Calculated properties

ordered Ga0.5Al0.5Sb [P3m1], (11-20) slab, 4.4 Å thin film
functional: BLYP+D3
conduction band minimum below the vacuum level: 3.26 eV

ordered Ge0.25Si0.75O2 [C2], B replacing Si (B_Si) (site 2 of 2), 1 out of 6
functional: GGA-PBEsol
total spin moment per cell: 1 Bohr magnetons
largest single-site spin moment (m_max): 0.201 Bohr magnetons